First-principles data

formula; case; functional; remark; result
missing O atom with N added, near the boundary of amorphous SiO2 on amorphous InGaZnO4 (model 2); 0.5 Å into the amorphous InGaZnO4 from interface 2; HSE06; "one site in one model; the defect moves or rebonds away from this site; a lower structure may be missing; not checked against measurements"; energy required to remove the N atom to a free atom, with the Fermi level at the CBM of amorphous InGaZnO4 4.89 eV
defect complex of an oxygen vacancy and an added nitrogen atom near the a-Al2O3/a-InGaZnO4 heterointerface; 1.6 Å into the amorphous InGaZnO4 from interface 2; HSE06; "one site in one model; includes a wider rearrangement of the stack; a lower structure may be missing; not checked against measurements"; "binding energy of N relative to a free N atom (positive if bound), charge state +2 before and after binding 1.21 eV; energy required to remove the N atom to a free atom, with the Fermi level at the CBM of amorphous InGaZnO4 4.31 eV"